Q: What does HSE06 give for an O dangling bond (backed by one Si) with added F near the interface of SiO2 on the polar faces of 4H-SiC (3.3 Å deep in amorphous SiO2 measured from interface 1, SiO2 on the (0001) Si face of 4H-SiC) (remark: one site in one model; the site was built around H, so may be tight; a lower structure may be missing; the passivant doesn't stay bonded at the defect; the defect moves or rebonds away from this site; its depth differs with its charge; not checked against measurements)?
A: The binding energy (positive if bound) relative to interstitial F 3.2 Å into the amorphous SiO2 (Fermi level at the VBM of 4H-SiC) is 5.44 eV, the binding energy (positive if bound) relative to interstitial F 3.2 Å into the amorphous SiO2 (Fermi level at mid-gap of 4H-SiC) is 2.43 eV and the binding energy (positive if bound) relative to interstitial F 3.2 Å into the amorphous SiO2 (Fermi level at the CBM of 4H-SiC) is 1.05 eV.

Q: What does PBEsol on HSE06 geometries give for Os_{Mg} in B1 MgO (charge -1, spin 1/2, about D4h symmetry, nucleus: Mg with 6 O at 2.07 to 2.16 Å, 2.94 Å from the atom with the most spin, mean of 8 alike)?
A: The ²⁵Mg quadrupolar coupling constant CQ is 2.44 MHz and the spin density integrated over the atom's Voronoi cell is 0.005 electrons.

Task: estimate the transition-state theory on RPBE with PBEsol's prefactor result for the Al monomer at an A step (square microfacet) on Ti(0001) (remark: the same calculation in r2SCAN+rVV10 missed its lab check on barriers).
Answer: Γ_hop per path on the terrace at 25 °C 1.4e+10 s⁻¹, Γ_hop per path on the terrace at 100 °C 4.4e+10 s⁻¹ and Γ_hop per path on the terrace at 250 °C 1.6e+11 s⁻¹

Task: estimate the PBEsol ΔSCF on r2SCAN+rVV10 geometries result for a C atom (bonded to 3 H and N; C-N 1.46 Å; one of 7 alike) of intact adsorbed Zr(NMe2)4 on surface-hydroxylated m-ZrO2(-111) (4.5 OH_br/nm²) (coverage = 0.75/nm2) (remark: not checked against measurements; a bond of the surface opens).
Answer: C 1s CLS relative to gas-phase Zr(NMe2)4 reference (C bonded to 3 H and N, mean over 8 atoms) -1.04 eV

Task: estimate the r2SCAN result for Co on Nb's site in B-Nb2O5 (C2/c) (remark: this charge state isn't settled).
Answer: nearest-neighbor Co-O distance (charge state -2) 1.86 Å and Co dopant offset from the lattice site at q = -2 0.26 Å

Task: estimate the r2SCAN result for an unsupported (100) film with a thickness of 0.69 nm, made of niobium arsenide (NbAs) (I41md) (slab of 4 atomic layers, ordered Cl adlayer (2.4 atoms/nm²) on the top surface) (remark: a slightly lower magnetic state may exist).
Answer: N(EF) per atom of the conductor 0.616 states/(eV atom)

Q: What does RPBE//rev-vdW-DF2 give for the reaction Cu(hfac)(cod)* → Cu(cyclo[CCH2CH2CHCHCH2CH2CH])(hfac)* + H* on Al-terminated θ-CuAl2(001) (cod: 1,5-cyclooctadiene, hfac: hexafluoroacetylacetonate) (remark: a bond is so stretched that an adsorbate may be little more than its pieces; a lower path, on which other bonds change too, may exist; it probably has a faster way to split)?
A: The activation barrier relative to the adsorbed reactant is 1.53 eV.

Task: estimate the HSE06 result for Ru_{Zn} in magnesium zinc selenide (MgZn7Se8) (F-43m) (ordered alloy, Wyckoff position 4b, coordinated by 4 Se at an average distance of 2.47 Å).
Answer: upper limit of the stable charge-state range 2 e and lowest stable charge state -1 e

Task: estimate the PBEsol on rescaled r2SCAN geometries result for the V_Al–P complex in Nb-Al compound NbAl3 (I4/mmm) (minimum-energy site among the crystallographically distinct Al positions) (remark: not checked against measurements; includes the vacancy's move to another kind of site).
Answer: common logarithm of the vacancy content per matrix atom that puts half of the P in P–vacancy complexes at 100 °C -77.4, common logarithm of the vacancy content per matrix atom that puts half of the P in P–vacancy complexes at 400 °C -43.2 and common logarithm of the vacancy content per matrix atom that puts half of the P in P–vacancy complexes at 800 °C -27.3

Q: What does r2SCAN molecular dynamics give for the recoil ejection of AlCl2 from the surface of initially clean Al(111) with 10.9 Cl atoms added per nm² (centre-of-mass kick of 3.154 eV on AlCl2 along the outward normal, anchored by 2 Al-Cl bonds, Al 1.96 Å under the highest atom, 0.83 nm² cell, 0 K, one trajectory, fragment defined as the kicked atoms plus attached ligands, excluding any that came off)?
A: The local magnetic moment of the ejected fragment (atomic spheres) at 22.43 fs is 0.00 μ_B, the local magnetic moment of the ejected fragment (atomic spheres) at 47.59 fs is 0.00 μ_B, the local magnetic moment of the ejected fragment (atomic spheres) at 89.82 fs is 0.00 μ_B, the local magnetic moment of the ejected fragment (atomic spheres) at 179.43 fs is 0.00 μ_B, the local magnetic moment of the ejected fragment (atomic spheres) at 315.78 fs is 0.00 μ_B and the local magnetic moment of the ejected fragment (atomic spheres) at 494.98 fs is 0.00 μ_B.

Task: estimate the ωB97M-V/SMD//B3LYP-D4 result for the Ge-Ge bond scission of the Ge model cluster GeH(GeH3)(OH)-GeH3 by H3O⁺-mediated acid hydrolysis in water (direct reaction in 1 M etchant without forming an adduct, 3 extra explicit solvent waters) (remark: this method missed its lab check; probably too high, as the hydronium must stay beside the bond; ωB97M-V's barriers for Ge and SiGe are far above those from measured etch rates).
Answer: gas-phase electronic energy component of the Gibbs free energy of activation at 25 °C 169.4 kJ mol⁻¹, continuum solvation contribution to ΔG‡ at 25 °C -55.8 kJ mol⁻¹, zero-point energy contribution to the Gibbs free energy of activation at 25 °C 0.1 kJ mol⁻¹, ΔH‡_thermal (25 °C, excl. ZPE) -2.2 kJ mol⁻¹ and −TΔS‡ at 25 °C 57.3 kJ mol⁻¹

Q: What does optB88-vdW//rev-vdW-DF2 give for HF on Ir(100) (remark: the same calculation in rev-vdW-DF2 missed its lab check on binding energies)?
A: The harmonic Gibbs free energy of adsorption at 10 Pa and 200 °C is 0.62 eV, the harmonic Gibbs free energy of adsorption at 10 Pa and 300 °C is 0.78 eV and the harmonic Gibbs free energy of adsorption at 10 Pa and 400 °C is 0.94 eV.

Task: estimate the optB86b-vdW result for a GaSe-type In2SSe homobilayer with Se-terminated inner faces and S-terminated outer faces in AbbA BccB stacking, In pairs in the middle of each layer (stacking written from the bottom layer up, anion sites capitalized) (remark: not checked against measurements).
Answer: VBM energy with the top-side vacuum level set to zero -6.146 eV and E_CBM − E_vac (top side) -5.013 eV

Q: What does r2SCAN on HSE06 geometries give for N_{O}–Sr_{Hf} in hafnium oxide (HfO2) (Pca21) (charge 0, spin 1/2, on the O site with 3 Hf at a mean 2.10 Å, about C1 symmetry, nucleus: Hf with 7 O at 2.02 to 2.34 Å, 2.97 Å from the atom with the most spin) (remark: the electron may be partly the host's own)?
A: The spin density integrated over the atom's Voronoi cell is 0.009 electrons.

Q: What does rev-vdW-DF2 with spin-orbit coupling give for a bilayer of ZrSSe (S-Zr-Se from the bottom) in AbC BcA stacking (stacking written from the bottom layer up, anion sites capitalized) (remark: not checked against measurements)?
A: The vacuum-aligned VBM at Γ (upper-side vacuum) is -5.888 eV, the fraction of the VBM state localized on layer 1 from the bottom is 15 %, the fraction of the VBM state localized on layer 2 from the bottom is 85 %, the conduction band minimum at M relative to the top vacuum level is -5.520 eV, the layer-projected weight of the conduction band minimum (CBM) on layer 1 from the bottom is 64 % and the layer-projected weight of the conduction band minimum (CBM) on layer 2 from the bottom is 36 %.

Q: What does r2SCAN + Kubo-Greenwood on PBEsol geometries give for a random distribution of F on the N sublattice of titanium nitride (TiN) (Fm-3m) (2.9 defects per 100 lattice sites, i.e. 6% of the N sublattice, static lattice, directionally averaged)?
A: The ρ_res is 34.3 uOhm cm and the residual resistivity per unit defect concentration is 12 μΩ cm per % of sites.

Task: estimate the harmonic transition-state theory on RPBE//rev-vdW-DF2 result for the reaction Si2Cl6* → SiCl2SiCl3* + Cl* on Si-terminated CoSi2(111) precovered with 2.7 Me-amd per nm² (1.49 nm² cell, Me-amd: N,N'-dimethylacetamidinate) (remark: the layer has a lower arrangement that the search missed; the barrier may be too low, as DFT didn't follow the whole path; may be too fast, as any rise to the separated fragments isn't counted; the reactant is unbound in this method, so this means little).
Answer: log10 kf(200 °C) in s⁻¹ 9.1, log10 kf(300 °C) in s⁻¹ 9.8 and log10 kf(400 °C) in s⁻¹ 10.3

Task: estimate the RPBE on rescaled r2SCAN geometries result for the V_Ti–B complex in Ti2CN (I41/amd) (V_Ti-trapped B, 1 N/2 C coordination, V_Ti formation counted, B delivered by B2H6 with H2 evolved, pure Ti reference) (remark: not checked against measurements).
Answer: solution energy without ZPE correction 4.69 eV and ZPE-corrected solution energy (ZPE from r2SCAN) 4.39 eV

Q: What does HSE06 give for F on N's site with added H near the interface of Si3N4 on the polar faces of GaN (6.1 Å into the GaN from interface 1, the Ga face, (0001), of GaN against Si3N4) (remark: one site in one model; a metastable level; this method missed its lab check)?
A: The (+3/+2) charge transition level above the VBM of GaN is 2.52 eV and the (+2/+1) charge transition level above the VBM of GaN is 0.83 eV.

Task: estimate the r2SCAN ΔSCF on HSE06 geometries result for an O atom (bonded to 2 Si at 1.64 to 1.65 Å with an angle of 141°; 2.0 Å from the defect's centre; at the Si/SiO2 interface at the channel's lower face) at a Si dangling bond (backed by two Si and one O) with added F (charge 0; 0.2 Å into the amorphous SiO2 from the Si/SiO2 interface at the channel's lower face) in a stack of HfO2/SiO2/Si(001) stack with La doping in the dielectric (remark: atoms' shifts narrowly missed their lab check; one small model of the interface).
Answer: O 1s XPS chemical shift from the mean line inside the amorphous SiO2 on the top face of the channel in the defect-free stack -1.07 eV

Q: What does rev-vdW-DF2 give for the reaction Ru(C6H6)(chd)(g) + Al(C2H5)3(g) → RuAl(s) + 2 C6H6(g) + 3 C2H4(g) + 5/2 H2(g) (chd: 1,3-cyclohexadiene) (remark: this method missed its lab check, putting depositions too far uphill)?
A: The ΔE_elec of reaction is 0.36 eV, the ΔG at 200 °C with each gas at 1 bar is -3.69 eV, the ΔG at 300 °C with each gas at 1 bar is -4.40 eV and the ΔG at 400 °C with each gas at 1 bar is -5.11 eV.

Q: What does r2SCAN give for an O atom (bonded to 3 Ga; 2.99 Å from the defect) at an O vacancy holding two H (charge +2; as one H on metal and a hydroxyl; the missing O was bonded to 3 Ga; nearest metals Ga at 1.9 Å, Ga at 2.3 Å, Ga at 2.5 Å, Ga at 2.7 Å and Ga at 2.9 Å) in Ga2O3 with an amorphous structure (remark: not checked against measurements; a learned potential made the glass; without the cell's charged background, about 0.2 eV higher per unit of positive charge; with the core hole its sign may differ)?
A: The initial-state O 1s core-level shift (CLS) from the mean O binding energy in the defect-free film is -0.14 eV and the ΔEB(O 1s, initial state) with respect to the same site in the defect-free cell is -0.05 eV.

Task: estimate the LDA result for a bilayer of GaSe-type GaInSe2 (Se-In-Ga-Se from the bottom) on ZrSe2 sliding from AbC AccA to AbC BaaB stacking (sites lettered from the bottom, anions in capitals, strained to a common lattice) (remark: not checked against measurements; the LDA lacks long-range dispersion).
Answer: interlayer binding energy (in AbC AccA stacking) 12.01 meV/Å²

Q: What does r2SCAN ΔSCF on r2SCAN+rVV10 geometries give for an F atom (bonded to Ga of the surface; F-surface Ga 1.75 Å) of reacted SF6 (split into F3S (on N), F (on N) and 2 × F (on Ga)) on bare GaN(10-10) surface (coverage = 1.01/nm2) (remark: not checked against measurements; other products may be lower)?
A: The chemical shift ΔEb of the fluorine 1s binding energy relative to fluorine bonded to sulfur in SF6 vapour is -6.40 eV, the F 1s binding-energy shift excluding final-state relaxation, relative to F bound to S in gaseous SF6 is -4.20 eV and the F 1s core-level shift minus its initial-state part, relative to F bonded to S in gas-phase SF6 is -2.20 eV.